First-principles data

Compound & Theory & Result \\
\hline
Se_Si in the film at the a-Ti$_{0.50}$Si$_{0.50}$/Si interface (wide sample 5, site 14, coordination: 5 Ti, 3 Si) & r2SCAN (VASP, relaxed, force limit: 0.01) & segregation energy from the bulk -1.46 eV; shift of the electron barrier -0.0264 eV; volume added by the dopant 4.75 Å³ \\
Ga-doped a-Ti$_{0.50}$(Si,Ge)0.50/Si$_{0.5}$Ge$_{0.5}$ contact sample 3 (dopant on Si site 2, plane 2, coordination: 2 Ge + 2 Si) & PET-MAD (a learned potential, unrelaxed) & segregation energy from the bulk -0.0386 eV \\